Formula; Symmetry; System; Functional; Remark; Result
bixbyite yttrium(III) oxide; -; vacancy–Si defect pair (V_O–Si_Y), charge state +2, C1 symmetry; HSE06 at r2SCAN's lattice; -; mean Si–O distance (defect Si to 4 O neighbours) 1.683 Å
gallium in place of an tungsten atom in amorphous Ni₅₅W₄₅; -; arithmetic mean over sites; RPBE on r2SCAN geometries; "not checked against measurements; a learned potential made the glass; only 1 site gave a value"; E_sub (vs. bulk Ga and bulk W) -0.10 eV
a-Y₂Si₂O₇; -; reaction Si-O + HF → Si-F + H-O of one molecule with one Si-O bond, attack at the Si of one SiO4 unit, 1.64 Å bond taken as typical, leaving O shared by 2 Si with a bridging angle of 134°; r2SCAN+rVV10; a learned potential made the glass; reaction-energy zero-point correction ΔZPE (free gas and pristine glass as reference) 0.12 eV
baddeleyite (zirconium oxide); -; La–C defect pair (La_Zr–C_O), charge +3, on the O site with 3 Zr at 2.05 to 2.16 Å, atom: C with 2 O at 1.31 to 1.32 Å and 2 Zr at 2.47 to 2.62 Å, part of the defect; r2SCAN ΔSCF; such values missed their lab check; C 1s initial-state CLS vs. C_i (q = +4) -2.85 eV
bare Al(111); -; ordered monolayer of the phosphonic acid C4H11O3P (R-PO(OH)2 → RPO3* + H2, R = butyl), 4.84 molecules per nm², 1 per cell; r2SCAN+rVV10 on rev-vdW-DF2 geometries; not checked against measurements; work function Φ of the uncoated substrate 4.21 eV
monoclinic gallia; -; Zn–Ti defect pair (Zn_Ga–Ti_Ga), charge +1, spin 1/2, on the Ga site with 4 O at a mean 1.84 Å and the Ga site with 6 O at a mean 2.00 Å, about C1 symmetry, nucleus: Ga with 4 O at 1.82 to 1.87 Å, 3.24 Å from the atom with the most spin; HSE06 hybrid DFT; the isotropic part lacks core polarization; "Fermi contact term for ⁶⁹Ga -25.1 MHz; Ga-69 dipolar hyperfine constant A_dip (A∥ = A_iso + 2A_dip) 0.55 MHz"
BH₂F adsorbate on Rh(100); -; -; rev-vdW-DF2; "this method missed its lab check; some starts fell apart, so it may be short-lived"; "adsorption energy (negative values indicate binding) -0.10 eV; formation energy w.r.t. BH₃(g) + HF(g) + H₂(g) -1.52 eV"
zinc-blende InP; F-43m; C on P's site next to P on In's site, in its lowest form at each charge; HSE06 hybrid DFT; -; "relaxation volume in charge state +1 with the Fermi level at the valence band maximum -42.2 Å^3; charge-state +1 relaxation volume, Fermi level pinned to the conduction band edge -28.0 Å^3; dE_f/dε_∥ ((001) biaxial strain, tension positive, charge state +1, E_F = E_VBM) 170 meV/%; rate of change of the formation energy with uniaxial-stress tensile strain along [110], q = +1, Fermi energy at the valence band edge, lowest value over orientations 74 meV/%; max. dE_f/dε over orientations (uniaxial stress ∥ [110], tensile ε > 0, q = +1, E_F = E_VBM) 94 meV/%"
hydroxylated monoclinic HfO2(001), with 7.6 bridging OH per nm²; -; band of the O-H stretch of OH bonded to two Hf (one mode per cell) at the reacting site after the step O-H* + MoO2Cl2 → O-MoO2Cl* + HCl, 1.1 nm² cell; rev-vdW-DF2; "such values missed their lab check in r2SCAN+rVV10; the product may have lower forms"; harmonic frequency 3708 cm⁻¹
F/1T-PtS₂ monolayer (single adatom); -; -; transition-state theory on PBEsol with r2SCAN+rVV10's prefactor; the same calculation in r2SCAN+rVV10 missed its lab check on barriers; "single-path hopping rate in the most favorable direction at 25 °C 8600 s⁻¹; single-path hopping rate in the most favorable direction at 100 °C 550000 s⁻¹; single-path hopping rate in the most favorable direction at 250 °C 6.4e+07 s⁻¹; single-path hopping rate in the most favorable direction at 400 °C 9.1e+08 s⁻¹"
a-In-Ga-O (cation ratio In:Ga = 1:2); -; "O atom (bonded to 3 Ga; 2.52 Å from the defect) at interstitial H (charge -1; as a hydroxyl; nearest metals Ga at 2.4 Å, Ga at 2.5 Å, Ga at 2.7 Å, Ga at 2.8 Å and In at 3.2 Å)"; LAK on r2SCAN geometries; "such values missed their lab check; a learned potential made the glass; it may ionize in a larger cell; metals trap two of the electrons, and in HSE06 such forms are almost never as stable as charge +1; the sign means little, as η is near 1"; oxygen-17 quadrupolar coupling C_Q -4.33 MHz
clean Ta-terminated θ-TaN(0001); -; ordered monolayer of the thiol C8H18S (R-SH → RS* + ½ H2, R = octyl), coverage 5.38 molecules nm⁻², 2 per surface cell; rev-vdW-DF2; "not checked against measurements; the uncoated surface has a lower, rebuilt form"; "energy change per molecule on reaction of the gas with the uncoated surface (negative if energy is released) -3.29 eV; SAM formation energy per area vs the unfunctionalized surface and gas-phase precursor (favorable when negative) -17.7 eV/nm²"